Computed values

r2SCAN run on Ca2Zn4Al3 in Cmce finished: cell volume per atom = 19.0 Å³ per atom
r2SCAN run on Ca3Pt in Pnma, no. 62 finished: interband contribution to ε2 at 0.5 eV = 71, interband contribution to ε2 at 0.75 eV = 37, interband contribution to ε2 at 1 eV = 27, interband contribution to ε2 at 1.25 eV = 17, interband contribution to ε2 at 1.5 eV = 15, interband contribution to ε2 at 2 eV = 9.2